Computed values

Q: What does r2SCAN give for CrMnCoGa in F-43m?
A: The Cr magnetic moment is -3.06 Bohr magnetons, the Mn magnetic moment is 3.41 Bohr magnetons and the Co magnetic moment is 1.14 Bohr magnetons.

Q: What does r2SCAN give for Mg16TiAl12 in I-43m?
A: The Ti magnetic moment is 0.88 Bohr magnetons.

Q: What does r²SCAN+rVV10 give for Cr2NbSe6 in C2/m?
A: The Cr magnetic moment is 2.73 Bohr magnetons and the Nb magnetic moment is 0.15 Bohr magnetons.

Q: What does r²SCAN+U give for InTiF6 in P-1?
A: The Ti magnetic moment is 0.72 Bohr magnetons.